- Mg2ZnO3 [C2/m]: HSE06@PBE calculated band-gap energy 4.65 eV
- Ga₃AlAs₃Sb [Amm2]: r2SCAN+D4 formation energy -0.39 eV/atom
- ordered Sn₀.₅Ge₀.₅Te [Cm], biaxially strained by +1.5% in the (001) plane: PBEsol unit-cell edge length a 7.613 Å, length of lattice vector b 4.357 Å, cell length c 7.403 Å, crystal density 6.426 g/cm^3, average nearest-neighbor distance ⟨dNN⟩ 2.897 Å, shortest Te nearest-neighbour distance 2.836 Å
- MoSSe [P3̄m1]: PBE+D3(BJ) bulk modulus B 59 GPa